hexagonal scandium copper silicide (ScCuSi) (space group No. 189), (10-10) facet, terminated by Sc over Si; DFT (r2SCAN); tensile surface stress averaged over directions: 1.6 N/m
tetragonal neodymium osmium silicide (NdOs2Si2) (space group No. 139), (101) facet, terminated by half a plane of Nd over Os; DFT (r2SCAN); tensile surface stress averaged over directions: 1.5 N/m
orthorhombic ZrRh intermetallic (space group No. 63), (001) facet, terminated by ZrRh over ZrRh; DFT (r2SCAN); tensile surface stress averaged over directions: 3.2 N/m
GdAl (space group Pbcm), (010) surface, ending in Gd over Al; DFT (r2SCAN); tensile surface stress averaged over directions: 1.0 N/m
tetragonal U2Ir2Sn intermetallic (space group No. 127), (100) facet, terminated by half a plane of Sn over Ir; DFT (r2SCAN); tensile surface stress averaged over directions: 1.1 N/m
AuSn (space group P21/m), (110) surface, ending in AuSn over AuSn; DFT (r2SCAN); tensile surface stress averaged over directions: 1.8 N/m
orthorhombic La3Au4Zn4 intermetallic (space group No. 71), (001) facet, terminated by Au over 2 Zn; DFT (r2SCAN); tensile surface stress averaged over directions: 0.2 N/m
orthorhombic ZrRhZn intermetallic (space group No. 63), (130) facet, terminated by Rh over Zr; DFT (r2SCAN); tensile surface stress averaged over directions: 1.9 N/m
AgInSe2 (space group R-3m), (0001) surface, ending in half a plane of Ag over Se; DFT (r2SCAN); tensile surface stress averaged over directions: -0.5 N/m
monoclinic La5Ir2 intermetallic (space group No. 15), (110) facet, terminated by half a plane of La over half a plane of La and Ir; DFT (r2SCAN); tensile surface stress averaged over directions: 0.4 N/m
wurtzite ZnS (space group No. 186), (21-30) facet, terminated by ZnS over ZnS; DFT (r2SCAN); tensile surface stress averaged over directions: 0.1 N/m
rhombohedral Sc4Ru3Al intermetallic (space group No. 166), (10-11) facet, terminated by half a plane of Al over Sc; DFT (r2SCAN); tensile surface stress averaged over directions: 1.6 N/m
Fe3Ni2 (space group Immm), (011) surface, ending in Ni over Fe; DFT (r2SCAN); tensile surface stress averaged over directions: 2.5 N/m
hexagonal calcium tin germanide (Ca6Sn2Ge) (space group No. 189), (10-10) facet, terminated by Ca over Sn; DFT (r2SCAN); tensile surface stress averaged over directions: 0.0 N/m
Sc2GeS (space group R-3m), (10-11) surface, ending in half a plane of S over Sc; DFT (r2SCAN); tensile surface stress averaged over directions: 0.3 N/m
orthorhombic rubidium molybdenum sulfide (Rb2MoS4) (space group No. 62), (001) facet, terminated by Rb over 2 S; r²SCAN+rVV10; tensile surface stress averaged over directions: 0.1 N/m
tetragonal calcium tin sulfide (Ca3SnS4) (space group No. 123), (001) facet, terminated by half a plane of SnS over CaS; DFT (r2SCAN); tensile surface stress averaged over directions: 1.3 N/m
tetragonal ZrP2S6 (space group No. 84), (100) facet, terminated by P over 2 S; DFT (r2SCAN); tensile surface stress averaged over directions: 0.1 N/m
tetragonal ordered Cd0.5Zn0.5Te (space group No. 115), (001) facet, terminated by half a plane of Zn over Te; r²SCAN+rVV10; tensile surface stress averaged over directions: 0.0 N/m
rhombohedral Y2Rh3Pt intermetallic (space group No. 166), (0001) facet, terminated by half a plane of Pt over Y; DFT (r2SCAN); tensile surface stress averaged over directions: 2.7 N/m
monoclinic KCeSiS4 (space group No. 11), (001) facet, terminated by K over S; r²SCAN+rVV10; tensile surface stress averaged over directions: 0.1 N/m
orthorhombic copper magnesium vanadium oxide (CuMgVO4) (space group No. 63), (010) facet, terminated by 2 O over Cu; DFT (r2SCAN); tensile surface stress averaged over directions: 1.5 N/m
monoclinic Ca4Ni3(CN)2C (space group No. 12), (100) facet, terminated by Ca over N; DFT (r2SCAN); tensile surface stress averaged over directions: -0.3 N/m
tetragonal Sc2CoAl8 intermetallic (space group No. 123), (113) facet, terminated by 2 Al over ScAl; DFT (r2SCAN); tensile surface stress averaged over directions: 1.8 N/m